Simulation summary

Calculations on the Fe-Be pair (Fe$_{Ga}$–Be$_{i}$) in gallium mononitride (charge +1, spin 2, about Cs symmetry, nucleus: Ga with 4 N at 1.92 to 1.96 Å, 3.15 Å from the atom with the most spin, mean of 2 alike) with HSE (remark: the isotropic part lacks core polarization) yield a ⁶⁹Ga isotropic hyperfine coupling of 11.2 MHz and a Ga-69 dipolar hyperfine constant A$_{dip}$ (A∥ = A$_{iso}$ + 2A_dip) of 1.14 MHz.